According to HSE06+BSE, As₂SO₅ in Cm (external pressure of 5 GPa) has an exciton binding energy (lowest direct state) of 0.411 eV, a lowest bright exciton energy of 3.745 eV and a BSE refractive index at 589 nm of 2.300.